DFT results

| Compound | Symmetry | Method | Volume [Å³ per atom] |
|---|---|---|---|
| Mg7CuO8 | P4/mmm, tetragonal | MACE-MPA-0 (machine-learned potential) | 9.7 |